| Formula | System | Theory | Remark | Result |
|---|---|---|---|---|
| β-Si3N4(0001) termination carrying 6.0 NH2 + 6.0 NH per nm² | Ta atom (in a molecule with no bond to the surface; bonded to 5 N) of intact adsorbed Ta(NMe2)5, coverage 0.67 per nm² | r²SCAN+rVV10 | - | min. Ta-N bond distance 1.98 Å; max. Ta-N bond distance 2.04 Å; vertical offset Δz from the highest non-H atom of the pre-adsorption surface 4.4 Å |
| α-cristobalite SiO2(101) with 4.9 single silanols per nm² | Ta atom (in C8H23N4Ta; bonded to 4 N, and to O of the surface) of the adsorbed product of the step O-Ta(NMe2)4* + H → O-Ta(NMe2)3(NMeCH2)* + H2 (earlier: Ta(NMe2)5 binds at O-H and loses NMe2 as HNMe2), coverage 0.61 per nm² | r²SCAN+rVV10 | the product may have lower forms | min. Ta-N bond distance 1.95 Å; max. Ta-N bond distance 2.12 Å; adsorbate–surface Ta–O bond length 2.00 Å; vertical offset Δz from the highest non-H atom of the pre-adsorption surface 2.0 Å |
| bare cubic TaN(100), distorted | surface Ta atom (bonded to 5 N, and to 2 N of the adsorbate; 0.5 Å below the adsorbate-free surface's top heavy atom) beside intact adsorbed N2, coverage 0.65 per nm² | r²SCAN+rVV10 | the thin slab distorts; the surface is metastable, as it has a lower form | min. Ta-N bond distance 2.21 Å; max. Ta-N bond distance 2.38 Å; shortest Ta–N bond length to the adsorbate 2.17 Å; maximum Ta–N bond distance to the adsorbate 2.29 Å |